DFT results

η-AuSn4 in Ccce, -1% biaxial strain in the (001) plane / PET-MAD-S 1.6 (machine-learned potential) / energy difference ΔE with respect to the unstrained lattice 1.337 meV/atom / mean in-plane stress σ∥ (positive = tensile) -0.846 GPa
BiSnIn2Au in No. 156, +3% biaxial strain in the (0001) plane / BLYP (remark: doubtful) / energy difference ΔE with respect to the unstrained lattice 3.214 meV/atom
NbLi7O6 in No. 146, +2% biaxial strain in the (11-20) plane / MACE-MPA-0 (machine-learned potential) / energy difference ΔE with respect to the unstrained lattice 4.141 meV/atom / mean in-plane stress σ∥ (positive = tensile) 3.389 GPa
PtS in P42/m, +2.25% shear strain between [100] and [001] / PET-OMat-S (machine-learned potential) / energy difference ΔE with respect to the unstrained lattice 1.352 meV/atom / shear stress 1.105 GPa
NiCo5Fe2 in No. 139, -3% uniaxial strain along [001] / EAM (force field) / energy difference ΔE with respect to the unstrained lattice 1.243 meV/atom / uniaxial stress (tension positive) -1.003 GPa
TiPbAs2O8 in No. 12, +4.5% biaxial strain in the (010) plane, other dimensions held / SevenNet-l3i5 (machine-learned potential) / energy difference ΔE with respect to the unstrained lattice 19.59 meV/atom / mean in-plane stress σ∥ (positive = tensile) 4.317 GPa
Nb3MoRu2 in P4/mmm, +1.5% uniaxial strain along [001] / DFT-PBEsol / energy difference ΔE with respect to the unstrained lattice 2.761 meV/atom / uniaxial stress (tension positive) 3.956 GPa
NbCa2N3 in No. 15, -1% biaxial strain in the (010) plane / DFT (r2SCAN) / energy difference ΔE with respect to the unstrained lattice 1.875 meV/atom / mean in-plane stress σ∥ (positive = tensile) -1.691 GPa
Co4Sc3LaGe2Si2 in No. 107, -3% biaxial strain in the (001) plane / DFT (r2SCAN) / energy difference ΔE with respect to the unstrained lattice 18.35 meV/atom / mean in-plane stress σ∥ (positive = tensile) -6.363 GPa
NbCuO3 in No. 12, +4.5% uniaxial strain along [100], other dimensions held / DFT-PBEsol / energy difference ΔE with respect to the unstrained lattice 7.629 meV/atom / uniaxial stress (tension positive) 4.575 GPa
Ni6PtCoSi8 in No. 6, -2% biaxial strain in the (001) plane / PET-OMat-S (machine-learned potential) / energy difference ΔE with respect to the unstrained lattice 7.083 meV/atom / mean in-plane stress σ∥ (positive = tensile) -4.648 GPa
ReSTe in F-43m, +3% biaxial strain in the (111) plane / PET-OMat-S (machine-learned potential) / energy difference ΔE with respect to the unstrained lattice 18.07 meV/atom / mean in-plane stress σ∥ (positive = tensile) 4.237 GPa
stannite-type CdCu2SiTe4, -2.4% biaxial strain in the (110) plane / PET-OMat-S (machine-learned potential) / energy difference ΔE with respect to the unstrained lattice 8.621 meV/atom / mean in-plane stress σ∥ (positive = tensile) -2.053 GPa
Tl3AgAu2Ca3 in No. 189, +3% biaxial strain in the (0001) plane / MACE-MPA-0 (machine-learned potential) / energy difference ΔE with respect to the unstrained lattice 7.025 meV/atom / mean in-plane stress σ∥ (positive = tensile) 1.513 GPa
GaV4S8 in No. 216, +0.75% biaxial strain in the (001) plane / PET-OMAD-S (machine-learned potential) / energy difference ΔE with respect to the unstrained lattice 0.719 meV/atom / mean in-plane stress σ∥ (positive = tensile) 0.927 GPa
Nb3ScYC4 in No. 8, -1.2% biaxial strain in the (001) plane / PET-OMAD-S (machine-learned potential) / energy difference ΔE with respect to the unstrained lattice 4.994 meV/atom / mean in-plane stress σ∥ (positive = tensile) -5.125 GPa
AgSbGa2S5, ultrathin sheet, -1% biaxial strain in its plane / PBEsol+D3(BJ) / energy difference ΔE with respect to the unstrained lattice 1.402 meV/atom / average in-plane stress (tensile positive) -1.587 N/m
SiGe7 in P-4m2, +3% uniaxial strain along [001], other dimensions held / Tersoff (force field) / energy difference ΔE with respect to the unstrained lattice 8.393 meV/atom / uniaxial stress (tension positive) 3.958 GPa
SiO2 (silica) in No. 141, -0.5% uniaxial strain along [100] / non-SCC DFTB (tight binding) / energy difference ΔE with respect to the unstrained lattice 0.166 meV/atom / uniaxial stress (tension positive) -0.557 GPa
Hf4N3 in R-3m, -3% biaxial strain in the (0001) plane / MACE-MPA-0 (machine-learned potential) / energy difference ΔE with respect to the unstrained lattice 32.92 meV/atom / mean in-plane stress σ∥ (positive = tensile) -13.75 GPa
PbIn4Ge3Te4 in No. 6, +2.25% biaxial strain in the (001) plane / BEEF-vdW (remark: doubtful) / energy difference ΔE with respect to the unstrained lattice 6.812 meV/atom
ZnCdMg2S4 in No. 156, +2.4% biaxial strain in the (0001) plane, other dimensions held / MACE-MPA-0 (machine-learned potential) / energy difference ΔE with respect to the unstrained lattice 10.20 meV/atom / mean in-plane stress σ∥ (positive = tensile) 2.789 GPa
PtAg3 in Pm-3m, +3.6% shear strain between [001] and [110] / EAM (force field) / energy difference ΔE with respect to the unstrained lattice 4.149 meV/atom / shear stress 2.316 GPa
ordered GeSe0.25Te0.75 in No. 8, -2.4% biaxial strain in the (001) plane / PET-OMAD-S (machine-learned potential) / energy difference ΔE with respect to the unstrained lattice 5.085 meV/atom / mean in-plane stress σ∥ (positive = tensile) -1.213 GPa